Calculated properties

formula & system & functional & remark & log10 of the rate constant of the reaction from the adsorbed state in s⁻¹ (250 °C) \\
\hline
a-Al$_2$O$_3$ with a surface OH coverage of 7.2 per nm² & reaction SiH2Cl2 → SiH2Cl* + Cl*, in-plane cell area 1.11 nm², pressure of the gas 10 Pa & transition-state theory on optB88-vdW//r2SCAN+rVV10 & r2SCAN+rVV10 missed its lab check on sticking probabilities; includes a surface proton's move; one patch of a glass that a learned potential made; other bonds change too; the slab has a lower form; with estimated vibrations & 7.8 \\